r²SCAN predicts that La4PtGa (P21/m) has a saturation magnetization of 0.035 T and a spin polarization at the Fermi level of 1 %.